DFT results

the first transition state in the aqueous cleavage of the In-O bond of In(OH)2(H2O)-OZn(OH)(H2O)2 (a cluster model of an oxide of In, Ga, Zn or Sn, such as IGZO or ITO) by HF (3 further explicit waters, etchant at 1 mol/L, a path on which the metal first binds the new group; at this point: In-F forms) was studied in ωB97M-V/SMD//B3LYP-D4, where its In(central)–O(leaving) Wiberg index equals 0.39, its q_IAO(central In) equals 1.59 e, its IAO charge on the leaving O equals -0.98 e and its Wiberg bond index (WBI) for the incipient In–F bond equals 0.10.